Within rev-vdW-DF2, adsorbed Si atom on Ir(100) is found to have a shortest Si-Ir distance (adsorbate Si, surface Ir) of 2.41 Å.